| compound | symmetry | system | functional | remark | result |
|---|---|---|---|---|---|
| wurtzite aluminum nitride | - | Li_Al-Li_Al associate, charge -1, spin 1/2, about C1 symmetry, nucleus: N with 4 Al at 1.89 to 1.90 Å, 2.83 Å from the atom with the most spin | HSE06 | the ground state is unsure | isotropic ¹⁴N hyperfine coupling a 5.48 MHz; axial ¹⁴N hyperfine coupling b (A∥ = a + 2b) 1.47 MHz; quadrupole coupling eQVzz/h of ¹⁴N 0.16 MHz; field-gradient asymmetry η 0.60; net spin on the atom (in its Voronoi cell) 0.026 electrons; net s spin on the atom (in its PAW sphere) 0.002 electrons |
| wurtzite GaN | P63mc | As on N's site next to Fe on Ga's site, charge +2, spin 5/2, about Cs symmetry, nucleus: N with 1 Fe at 1.91 Å and 3 Ga at 1.95 to 1.99 Å, 1.91 Å from the atom with the most spin, mean of 2 alike | DD-PBE0 on HSE06 geometries | a state with opposed spins is lower; not HSE06's ground state | isotropic ¹⁴N hyperfine coupling a 3.29 MHz; axial ¹⁴N hyperfine coupling b (A∥ = a + 2b) 0.58 MHz; quadrupole coupling eQVzz/h of ¹⁴N 0.63 MHz; net spin on the atom (in its Voronoi cell) 0.177 electrons |
| h-boron nitride | - | Be_B-Be_B associate, at the measured lattice, charge +1, spin 3/2, about C1 symmetry, nucleus: N with 2 B at 1.46 Å and 1 Be at 1.67 Å, 2.55 Å from the atom with the most spin | PBEsol on HSE06 geometries | - | isotropic ¹⁴N hyperfine coupling a 6.27 MHz; axial ¹⁴N hyperfine coupling b (A∥ = a + 2b) 6.51 MHz; quadrupole coupling eQVzz/h of ¹⁴N 2.57 MHz; net spin on the atom (in its Voronoi cell) 0.410 electrons |